Calculated properties

Crystal  Space group  Case  Theory  Remark  Result  experiment
SrSnO3  Pm-3m  on the lattice of SrTiO3  HSE  -  calculated band gap E_g 4.37 eV  unstrained SrSnO3 (perovskite, Pnma): optical gap 4.06 eV
AlBNAs  P-6m2, #187  -  DFT-LDA  -  heat of formation -0.26 eV per atom  -
hexagonal moly disilicide  -  under biaxial strain of +3.6% in the (0001) plane  WC  doubtful: the gap is so narrow that the bands may be crossed or inverted  calculated minimum direct energy gap 0.336 eV  -
Sc3AlB2N6  Cm  at 5 GPa  GGA-PBE  -  a 13.41 angstrom; lattice parameter b 2.914 angstrom; c 7.985 angstrom; volumetric mass density 3.134 g/cm³; mean NN distance 1.703 angstrom; minimum first-shell distance around Al 1.795 angstrom  -
DyFeCo4 intermetallic  P-6m2, #187  ε_biax = +1% in the (0001) plane, all other strains zero  GGA-PBEsol  -  magnetization M 2.13 μ_B/atom  -
SnWO5  Pmc21  -  GGA-PBEsol  -  cell volume per atom 16.4 A^3/atom  -
RuOS  Cmmm  -  vdW-DF-C09  -  DOS within ~0.2 eV of E_F 0.638 states/eV per atom  -
tantalum niobium phosphide TaNb6P7  R-3m, #166  -  PET-MAD-S 1.6 (machine-learned potential)  -  C44 74.37 GPa  -
Fe4STe3  Pmm2, #25  under biaxial strain of -1% in the (100) plane  BLYP  doubtful: it relaxed to a cell whose proportions differ from the given one's by over 8%  magnetization M 1.33 μ_B/atom  -
Pb2ZrHfO6  P4/mmm  -  MACE-MPA-0 (machine-learned potential)  without LO-TO splitting  top zone-centre optical mode 740 cm⁻¹  -
Y5Sb3  P63/mcm  +1% uniaxial strain along [1-100]  DFT-LDA  -  DOS within ~0.4 eV of E_F 0.772 states/eV per atom  -
rutile (titanium(IV) oxide)  -  +1.5% [001]/[100] shear strain  HSE03  -  calculated minimum direct energy gap 3.095 eV  unstrained TiO2 (rutile, P42/mnm): smallest direct gap 3.2 eV